Computed values

We ran HSE06-D3(BJ)//r2SCAN+rVV10 on the etch step (*N)2(*NH)SiF + PF3(g) → (*N)2SiF2 + *NH(PF2) (PF3 breaking the Si-N back bond (to *NH)) on β-Si₃N₄(0001) passivated by 6.0 NH₂ and 6.0 NH per nm² (1.50 nm² cell) (remark: not checked against measurements) and found that its E(product) − E(separated reactants) is 2.63 eV.

When one triplet O2 molecule in methyl-terminated OSG (SiCOH) with Me/Si = 1.0 (Si₂₂C₂₂O₃₃H₆₆ cell) (at one cell's bottleneck, centred 1.83 Å from the nearest atom of the undisturbed glass, closest contact O to H 2.51 Å) is calculated with r2SCAN+rVV10 (remark: the glass is a bond-switching model; the search can miss sites where the gas takes an electron or reacts; the top is approximate, as no saddle converged), the jump length across the barrier is 4.7 Å, the net displacement of the most displaced host atom in the barrier-crossing event is 0.8 Å, the single-hop migration barrier from the shallower site (coarser settings) is 0.09 eV and the activation energy for that single hop out of the deeper well (coarser computational settings) is 0.23 eV.

When the reaction Cu(hfac)(vtms)* → Cu(vtms)* + hfac* on Al-terminated θ-CuAl2(001) (hfac: hexafluoroacetylacetonate, vtms: vinyltrimethylsilane, SiC5H12) is calculated with r2SCAN+rVV10//rev-vdW-DF2 (remark: this method puts whole depositions too far uphill; the surface itself rearranges), the reaction energy for separately adsorbed reactants and products is -1.00 eV.

When Si(nPr)Cl3 adsorbed on bare Cu(111) (coverage 1.14 per nm², reacted: split into SiC3H7Cl2 (on Cu) and Cl (on Cu), 1 Si-Cl bond opened) is calculated with r2SCAN+rVV10 (remark: this method missed its lab check; other products may be lower), the reactive adsorption energy relative to the gas-phase molecule (negative = exothermic) is -1.55 eV.

We ran scalar-relativistic LDA on a two-atom system of uncharged Cl and Co in free space (lowest electronic state found, relative to the separate atoms) (remark: not checked against measurements) and found that its two-body interaction energy at 1.8 Å separation is -4.212 eV.

We ran LDA on r2SCAN+rVV10 geometries on a shorted capacitor of wurtzite Al0.67Sc0.33N (0001) between Mo(110) electrodes (8 cation planes thick, ordered alloy with zigzag chains of the rarer cation, bcc Mo strained to fit the film, abrupt single-domain model, with 2/3 N added for each outermost cation at its top interface, polarized away from the top interface) (remark: not checked against measurements; an electrode reconstructed; includes any change in the interface's reconstruction) and found that its uncorrected N incorporation energy at the stoichiometric interface, referenced to N₂ at 0 K is -1.09 eV per N added.

We ran RPBE-D3//r2SCAN+rVV10 on InCl₃ on the unhydroxylated clean wz-ZnO(101̄0) surface (coverage 0.75 per nm², intact) (remark: not checked against measurements; counts from the monomer, though the vapour can be largely dimers) and found that its adsorbate binding energy Eb (more negative = stronger binding) is -3.07 eV.

When a Ni interstitial defect (Niᵢ) in tetragonal hafnia (with the pure elements as reservoirs) is calculated with HSE06 (remark: a lower state may be missing; a hybrid suits this metal reservoir poorly; not checked against measurements), the ΔHf (EF = E_VBM + Eg/2) is 2.04 eV, the favoured charge state with the Fermi energy at the middle of the band gap is 2 e, the E_form at the VBM (q = +4) is -7.16 eV, the E_form at the VBM (q = +3) is -5.72 eV, the E_form at the VBM (q = +2) is -4.27 eV and the E_form at the VBM (q = +1) is -0.61 eV.

We ran ωB97M-V/SMD//B3LYP-D4 on the second transition state in the aqueous cleavage of the Ge-O bond of GeCl2(OH)-OGeH3 (a cluster model of GeO2) by H2O2 (keeping its O-O bond) (3 further explicit waters, etchant at 1 mol/L, associative path; at this point: H transfer) and found that its Wiberg bond order (WBO) of the germanium–oxygen bond to the leaving group is 0.56, its IAO charge on the central Ge atom is 1.43 e and its IAO atomic charge on the departing O atom is -0.84 e.

We ran r2SCAN with HSE06 band edges on a Sb substitutional on Sc (Sb_Sc) in ordered Sc₀.₁₂₅Al₀.₈₇₅N [Cm] (an ordered alloy) (remark: the host's gap may be too narrow) and found that its acceptor ionization energy (0/-1) is 4.87 eV and its E_CBM - E(0/-1) is 0.48 eV.

We ran a collision-limit estimate on r2SCAN-D4//PBE0-D3(BJ) on the gas-phase reaction Y(iPr-fmd)3 → Y(iPr-fmd)2 + iPr-fmd (iPr-fmd: N,N'-diisopropylformamidinato) (remark: not checked against measurements; the functionals disagree widely) and found that its log10 of the upper-bound first-order rate constant (s⁻¹) in the high-pressure limit at 200 °C is -29.6, its log10 of the upper-bound first-order rate constant (s⁻¹) in the high-pressure limit at 300 °C is -20.4 and its log10 of the upper-bound first-order rate constant (s⁻¹) in the high-pressure limit at 400 °C is -13.9.

When a Ga atom (bonded to 4 O; 2.99 Å from the defect) at an O vacancy holding one H (charge -1; as H on metal; the missing O was bonded to 3 In; nearest metals In at 1.7 Å, In at 2.1 Å, In at 2.3 Å, Ga at 3.0 Å and Zn at 3.1 Å) in amorphous mixed oxide of indium, gallium and zinc in the atomic proportions 4:2:3 is calculated with LAK on r2SCAN geometries (remark: such values missed their lab check; a learned potential made the glass; it may ionize in a larger cell; metals trap two of the electrons, and in HSE06 such forms are almost never as stable as charge +1), the gallium-71 quadrupolar coupling C_Q is 6.7 MHz.

When a neutral Mg atom on Ga's site in H-terminated GaN(0001̄) (H on three top atoms in four, 1.05 nm² cell) is calculated with r2SCAN+rVV10 (remark: the polar slab has an unscreened field), the average magnesium–host bond length (magnesium in the second atomic layer) is 2.04 Å, the mean length of the Mg atom's bonds to the host (in the fourth atomic layer) is 2.04 Å and the average Mg–host bond length for Mg in the sixth atomic layer is 2.03 Å.

We ran r2SCAN-D4//ωB97X-D3(BJ) on dissociative ionization of gaseous As(SiH₃) to As + SiH₃⁺ + 2 e⁻ by electron impact (remark: not checked against measurements) and found that its thermochemical onset at 0 K is 10.78 eV.

When the band of the skeletal bend at Si bonded to C, two O and Si (mixed with the skeletal bend at CH2 bonded to two C; the lower in wavenumber of 2 such; one mode per cell) at the reacting site after the step Si-H* + Si(nPr)(OMe)3 → Si-Si(nPr)(OMe)2* + MeOH on (2×1)-reconstructed Si(100) surface with each dimer atom capped by a single H (1.2 nm² cell) is calculated with r2SCAN+rVV10 (remark: not checked against measurements; this method's intensities are noisy on Si and Ge, and weak ones by twofold or more; the product may have lower forms; less sure, as it couples to atoms that were held), the infrared intensity I⊥ (per cell, field perpendicular to the surface plane) is 0.0 km/mol.

We ran r2SCAN+rVV10//rev-vdW-DF2 on the reaction Ru(acac)3* → Ru(acac)2* + acac* on Ru/Si-terminated CsCl-type RuSi(110) (acac: acetylacetonate) (remark: the same calculation in rev-vdW-DF2 missed its lab check; DFT didn't follow the whole path) and found that its ETS − EIS, with the adsorbed reactant as initial state is 0.36 eV and its Ea,app (from the gas-phase reactant) is -1.04 eV.

We ran LC-ωPBE-D3(BJ)/SMD//B3LYP-D4 with no outer waters on the aqueous conversion of [ZrCl(OH)3(H2O)2] (distorted octahedral, singlet) to [ZrCl(OH)3(H2O)3] (capped octahedral, singlet) (balanced by liquid water) (remark: not checked against measurements) and found that its standard Gibbs free energy change at 25 °C is 35.6 kJ/mol.

When [Si(C₆H₅O₃)(OH)₄]- (solvent: water) (trigonal bipyramidal, singlet, ligand bound by 1 phenolic O; ligand, in any protonation state: maltolate) is calculated with ωB97M-V/SMD//B3LYP-D4 with 12 explicit outer waters, the intrinsic atomic orbital charge summed over the explicit outer waters is -0.40 e.

When the reaction HfCl4 → HfCl3* + Cl* at a full inhibitor layer of methanethiol (bound by MeSH → CH3S* + ½ H2; 6.3 per nm²) on bare Ru(0001) (1.57 nm² cell, gas at 10 Pa) is calculated with transition-state theory on rev-vdW-DF2//r2SCAN+rVV10 (remark: not checked against measurements; an unconfirmed saddle; with estimated vibrations), the activation energy for reaction out of the adsorbed state from the Arrhenius equation at 250 °C is 0.65 eV, the log10 of the forward rate constant from the adsorbed state (s⁻¹) at 250 °C is 6.8, the lg(k_rev/s⁻¹), T = 250 °C is 10.3 and the log10 of the forward rate per site in s⁻¹ at 250 °C, ignoring the reverse reaction is 0.0.

We ran rev-vdW-DF2 on MoO(OH)Cl on Mo/N-terminated β-Mo₂N(001) and found that its q_ads (Bader) is -1.12 e, its ΔWF on adsorption, 1.08 nm² per adsorbate is 0.29 eV and its maximum harmonic vibrational wavenumber of the adsorbate is 3624 cm^-1.

We ran r2SCAN-D4/SMD//B3LYP-D4 on the oxidation of the Ga–As bond in the GaAs cluster model Ga(OH)₂(H₂O)-AsH₂ by Br₂ in aqueous solution (3 further explicit waters, etchant at 1 mol/L, multistep oxidation) (remark: this method missed its lab check; no saddle was found, so a constrained structure stands in for it; in ωB97M-V/SMD it lies below a neighboring minimum, so is no barrier from that side; includes the metal's uptake of water; the metal may hold too few waters) and found that its ΔG_TS2 relative to the free reactants (As-Br bond forming, T = 25 °C) is -146.3 kJ/mol.

We ran PBE0-D3(BJ)//ωB97X-D3(BJ) on the gas-phase ion-pair formation e⁻ + GeMe2(NMe2) → GeMe(NMe2)⁺ + CH3⁻ + e⁻ (remark: not checked against measurements) and found that its thermochemical onset at 0 K is 9.33 eV.

We ran ωB97M-V/C-PCM//B3LYP-D4 on the aqueous cleavage of the Si-H bond of SiH-H on an edge of a ten-atom cage cut from silicon and capped with H, as on a (100) face (a cluster model of silicon) by F⁻ (3 further explicit waters, etchant at 1 mol/L, associative path) (remark: this method missed its lab check) and found that its effective activation Gibbs energy at 25 °C (maximum rise above the lowest preceding minimum, reactants included) is 118.8 kJ/mol and its lg(k/s⁻¹) per bond from Eyring theory at 25 °C and c(etchant) = 1 mol/L is -8.0.

We ran PBEsol on HSE06 geometries on the Si-F pair (Si_Ga–Fᵢ) in IGZO [P2/m] (Ga and Zn ordered in rows, charge +1, spin 1/2, about C1 symmetry, nucleus: O with 1 Ga at 1.82 Å and 1 Zn at 2.00 Å, with the most spin) (remark: a lower, rearranged state exists) and found that its Fermi contact hyperfine coupling a_iso of ¹⁷O is -26.7 MHz, its uniaxial hyperfine constant b of the oxygen-17 nucleus (A∥ = a + 2b) is -79.6 MHz, its ¹⁷O quadrupole coupling constant is -7.06 MHz and its Voronoi spin population of the atom is 0.504 electrons.

When surface decomposition of TaHBr₄* to TaBr₄* + H* on the Al termination of Al₃Ta(110) is calculated with harmonic transition-state theory on RPBE//rev-vdW-DF2, the base-10 logarithm of the forward reaction rate constant in s⁻¹ at 200 °C is 6.6, the base-10 logarithm of the forward reaction rate constant in s⁻¹ at 300 °C is 7.7, the base-10 logarithm of the forward reaction rate constant in s⁻¹ at 400 °C is 8.4 and the lg(k_rev/s⁻¹) at 300 °C, site-normalised, unit coverages is 7.9.

When dissociation of adsorbed SiBr₃CH₃ into SiBr₂CH₃* and Br* on Si-terminated t-MoSi₂(112) (tetragonal) is calculated with r2SCAN+rVV10//rev-vdW-DF2 (remark: the same calculation in rev-vdW-DF2 missed its lab check), the ETS − EIS, with the adsorbed reactant as initial state is 0.71 eV and the Ea,app (from the gas-phase reactant) is 0.15 eV.

We ran ωB97X-D3(BJ) on the gas-phase reaction MoOF4 + HOSiH2OSiH2OH → MoO(OSiH2OSiH2OH)F3 + HF (second reactant: a molecular model of a pair of neighbouring silanols; surface modeled: silica) and found that its Mo–F interatomic distance for the bond that reacts in the first reactant is 1.84 Å, its Mayer bond order of the first reactant's reacting molybdenum–fluorine bond is 0.90, its Hirshfeld charge q_Mo in reactant 1 is 1.13 e, its second reactant's reacting H–O bond length is 0.97 Å and its BO_Mayer(H–O) of the reacting bond in reactant 2 is 0.93.

We ran r2SCAN-D4/SMD//B3LYP-D4 with 12 explicit outer waters on the displacement of 3 H₂O from aqueous [Sc(H₂O)₇]³⁺ by one C₄H₄O₆²⁻ ion to form [Sc(C₄H₄O₆)(H₂O)₄]⁺ (ligand, in any protonation state: L-tartrate) (remark: the same calculation in ωB97M-V/SMD missed its lab check; the method's mean absolute error on like measurements is 1.9 log units) and found that its log10 K_assoc at T = 25 °C is 8.5.

When V_O + 2 F near the a-HfO₂/a-InGa₃Zn₂O₈ interface (0.1 Å into the amorphous HfO2 from interface 2) is calculated with HISS (remark: one site in one model; the defect moves or rebonds away from this site; a lower structure may be missing; includes a wider rearrangement of the stack; not checked against measurements), the passivation energy gain relative to 2 free F atoms (positive = bound), for charge +2 both with and without the added atoms is 5.14 eV and the passivation energy gain relative to 2 free F atoms (positive = bound), for the Fermi level at EV in a-InGa₃Zn₂O₈ is 5.14 eV.

When the S-S pair (S_O–S_O) in quartz (silicon dioxide) [P3₂21] (charge +2, atom: O with 2 Si at 1.58 to 1.64 Å, 3.1 Å from the defect) is calculated with r2SCAN, the net Bader charge on O in the ground state is -1.60 e and the Δq_Bader(O) relative to the pristine bulk is 0.02 e.

When the reaction MoCl₅(g) + SiH₃N(CH₃)₂(g) → Mo(N(CH₃)₂)Cl₄(g) + SiH₃Cl(g) (ligand exchange) is calculated with PW6B95-D3(BJ)//ωB97X-D3(BJ) (remark: not checked against measurements), the activation enthalpy at 298 K relative to the separated reactants on the doublet surface is -4.5 kJ/mol.

We ran PBEsol on Al–Ca vacancy pair in Al₂Ca [Fd3̄m] (remark: not checked against measurements) and found that its binding energy of the complex (Al vacancy and Ca vacancy, isolated defects minus complex) is 0.22 eV.